Simulation summary

crystal; space group; system; theory; remark; result
non-crystalline Ru₇₂W₁₈C₁₀; -; melt-quenched; r²SCAN on PBEsol geometries; "one sample is partly crystalline; a learned potential made the glass"; DOS(E_F) 0.80 states/(eV atom)
quartz (SiO₂); #154; Hᵢ-Mg_Si pair, in its lowest form at each charge; HSE06 hybrid DFT; not checked against measurements; "minimum principal component of the elastic dipole tensor, charge state -1, Fermi level at the valence band maximum (positive for expansion) 0.0 eV; intermediate principal component of the defect elastic dipole in charge state -1, Fermi energy at the valence-band maximum, positive for a defect that expands the host 1.9 eV; P_1 in the -1 charge state for E_F = E_v (elastic dipole principal values ordered P_1 ≥ P_2 ≥ P_3, positive for dilatation of the crystal) 9.1 eV"
HfZrO₄; #7; W_Hf-Mg_Hf pair, polar orthorhombic phase, Hf and Zr in alternate (001) planes, charge -2, spin 1, about C1 symmetry, nucleus: Zr with 7 O at 2.07 to 2.31 Å, 3.4 Å from the atom with the most spin; PBEsol on HSE06 geometries; not checked against measurements; e²qQ/h (⁹¹Zr) -20.2 MHz
F/Ag(100) with 3.0 F atoms nm⁻² adsorbed on the originally clean surface; -; 1.33 nm² cell; r²SCAN+rVV10; from a provisional projection; "ICOHP(F-Ag), mean for added F bonded to 4 Ag -0.58 eV; mean F-Ag bond order (ICOBI) for added F bonded to 4 Ag 0.08"